Computed values

- Fe2CoPd (P4/mmm): PET-OMat-S (machine-learned potential) average volume per atom 12.7 Å³/atom
- PdNiZn₂ (#123): DFT (PBE) average volume per atom 13.3 Å³/atom
- Cd3HgS4 (P3m1): r2SCAN meta-GGA average volume per atom 25.6 Å³/atom
- ZrTaSiGe (#25), pressurized to 4 GPa: PET-OMAD-S (machine-learned potential) average volume per atom 16.6 Å³/atom